Calculations on a (001)-oriented slab of NiAu2Zn2 (about 11 Å thick, orientation given in the ordered crystal's axes, with copper in place of the outermost zinc) with optB86b-vdW yield a work function of 4.99 eV.
With LDA, we obtain for the (11-20) surface of tin carbide [R-3m] (film thickness 7.1 Å) a work function of 4.43 eV.
Calculations on the (10-10) surface of CrRh5 [P-62m] (film thickness 16.0 Å) with vdW-DF3-opt2 yield a work function of 4.87 eV.
With PBEsol, we obtain for the (110) surface of Ti2RuNi2Al5 [P4/mmm] (8.2 Å film) a work function of 4.48 eV.
Calculations on the (110) surface of Ta3Cr [P4/mmm] (film thickness 6.7 Å) with LDA yield a work function of 4.56 eV.
With HSE06, we obtain for the (110) surface of YZrZn2 [Fm-3m] (film thickness 9.6 Å) a work function of 3.70 eV.
With PBEsol, we obtain for the (010) surface of Hf4RhPd [Cmmm] (film thickness 10.5 Å) a work function of 4.21 eV.
With r²SCAN+D3(BJ), we obtain for the (11-20) surface of CaNbB4 [P6/mmm] (7.7 Å film) a work function of 3.48 eV.
Calculations on the (001) surface of Ca3Zn2Si4 [C2/m] (film thickness 16.2 Å) with LDA yield a work function of 4.01 eV.
With r²SCAN, we obtain for the (101) surface of Ti5Ga3 [I4/mcm] (film thickness 4.4 Å) a work function of 3.95 eV.
Calculations on the (11-20) surface of La2PdCuGe2 [P-6m2] (8.6 Å film) with HSE06 yield a work function of 3.89 eV.
With HSE06, we obtain for the (001) surface of ZrCrB [P4/nmm] (film thickness 13.4 Å) a work function of 3.61 eV.
With optB88-vdW, we obtain for a (100)-oriented slab of Ta2NbAl2 (about 14 Å thick, orientation given in the ordered crystal's axes, with zinc in place of the outermost aluminum) a work function of 3.86 eV.
Calculations on the (100) surface of CuZn3Ga [Cmcm] (film thickness 6.4 Å) with r²SCAN+D3(BJ)-ATM yield a work function of 4.60 eV.
With rVV10, we obtain for the (110) surface of Sc5CN4 [I4/m] (10.1 Å film) a work function of 3.91 eV.
With HSE06, we obtain for the (11-20) surface of CoPtGe4 [R-3m] (film thickness 6.1 Å) a work function of 4.72 eV.